ThGeO4 in I41/a, +0.75% biaxial strain in the (001) plane | r2SCAN meta-GGA | (001) out-of-plane strain: -0.761 %
Sr2ZrSnO6 in I4/m, no. 87, +0.75% biaxial strain in the (001) plane | r2SCAN meta-GGA | (001) out-of-plane strain: -0.444 %
YBaCuFeO5 in P4mm, -2.4% biaxial strain in the (001) plane | GGA-PBEsol | (001) out-of-plane strain: 3.348 %
BaMnSb2 in I4/mmm, no. 139, +1% biaxial strain in the (001) plane | GGA-PBEsol | (001) out-of-plane strain: -0.968 %
CuFeOTe in P4/nmm, no. 129, +1.2% biaxial strain in the (001) plane | rev-vdW-DF2 | (001) out-of-plane strain: -0.660 %
GeSc2Se2Te2 in I-4m2, no. 119, -1.2% biaxial strain in the (001) plane | r2SCAN meta-GGA | (001) out-of-plane strain: 0.365 %
InHF2 in P4/mmm, no. 123, -2.4% biaxial strain in the (001) plane | GGA-PBEsol | (001) out-of-plane strain: 0.633 %
FeMn3Zn4 in P4/mmm, no. 123, +2% biaxial strain in the (001) plane | GGA-PBEsol | (001) out-of-plane strain: -2.821 %
La2WO6 in I-42m, no. 121, +2% biaxial strain in the (001) plane | GGA-PBEsol | (001) out-of-plane strain: -2.162 %
tetragonal GeO2, +0.8% biaxial strain in the (001) plane | DFT-LDA | (001) out-of-plane strain: -0.488 %
chalcopyrite CuGaSe2, +1.6% biaxial strain in the (001) plane | GGA-PBEsol | (001) out-of-plane strain: -1.966 %
Al4AsSb3 in I-42m, no. 121, -1.2% biaxial strain in the (001) plane | GGA-PBEsol | (001) out-of-plane strain: 1.204 %
Pb2NbRuO6 in P4/mmm, no. 123, -0.75% biaxial strain in the (001) plane | GGA-PBE | (001) out-of-plane strain: 0.477 %
stannite Cu2ZnGeSe4 in I-42m, no. 121, -1.5% biaxial strain in the (001) plane | GGA-PBEsol | (001) out-of-plane strain: 1.861 %
stannite Cu2ZnSnSe4, +1.6% biaxial strain in the (001) plane | GGA-PBEsol | (001) out-of-plane strain: -2.077 %
V6PtPd in P4/mmm, no. 123, +1% biaxial strain in the (001) plane | GGA-PBE | (001) out-of-plane strain: -1.425 %
W2MoGe3Si3 in I4mm, no. 107, +2% biaxial strain in the (001) plane | r2SCAN meta-GGA | (001) out-of-plane strain: -0.706 %
Hf2N in P42/mnm, +2% biaxial strain in the (001) plane | GGA-PBEsol | (001) out-of-plane strain: -0.990 %
Mn6PtNiN2 in P4/mmm, no. 123, +1.2% biaxial strain in the (001) plane | DFT-LDA | (001) out-of-plane strain: -0.551 %
Hf4ZrC5 in I4/mmm, no. 139, +0.75% biaxial strain in the (001) plane | GGA-PBE | (001) out-of-plane strain: -0.296 %
MoAl2 in P4/mmm, no. 123, +0.75% biaxial strain in the (001) plane | GGA-PBE | (001) out-of-plane strain: -0.345 %
CuAu-I GaAlAs2, -0.5% biaxial strain in the (001) plane | GGA-PBE | (001) out-of-plane strain: 0.451 %
MnFeNi6 in P4/mmm, no. 123, -0.8% biaxial strain in the (001) plane | GGA-PBE | (001) out-of-plane strain: 0.860 %
In5P4As in I-4m2, no. 119, -0.75% biaxial strain in the (001) plane | GGA-PBE | (001) out-of-plane strain: 0.786 %
LaAlSi in I4_1md, no. 109, -2.4% biaxial strain in the (001) plane | DFT-LDA | (001) out-of-plane strain: 1.397 %
NiGa2Se4 in I-42m, no. 121, +1% biaxial strain in the (001) plane | GGA-PBE | (001) out-of-plane strain: -1.016 %
HfVO4 in P-421m, -2% biaxial strain in the (001) plane | GGA-PBEsol | (001) out-of-plane strain: 1.470 %
Ca6SnGeO2 in P4/mmm, no. 123, -1.2% biaxial strain in the (001) plane | GGA-PBEsol | (001) out-of-plane strain: 0.653 %
NiCuAl2 in P4/mmm, no. 123, +1.5% biaxial strain in the (001) plane | GGA-PBE | (001) out-of-plane strain: -1.962 %
Sr2HfSnO6 in I4/m, no. 87, -1% biaxial strain in the (001) plane | GGA-PBEsol | (001) out-of-plane strain: 0.619 %
KGdCr2O6 in P4/mmm, no. 123, -3% biaxial strain in the (001) plane | GGA-PBE | (001) out-of-plane strain: 3.036 %
K3BiNb2O9 in P4mm, no. 99, +3.6% biaxial strain in the (001) plane | GGA-PBE | (001) out-of-plane strain: -0.718 %